Calculated properties

1. TaNbCo4 (P-3m1), P-3m1 order with 38% unlike pairs: DFT-PBEsol mean atomic volume 12 Å³/atom
2. B4BiAsSb2 (Amm2), +0.8% biaxial strain in the (001) plane: PET-OMat-S (machine-learned potential) mean atomic volume 18 Å³/atom